First-principles data

formula; space group; method; result
Sr2BN2F; Pnma; r2SCAN+rVV10; bulk elastic modulus 76 GPa
Zr5Pb3O; P63/mcm; GGA-PBEsol; magnetization M 0.00 μB/atom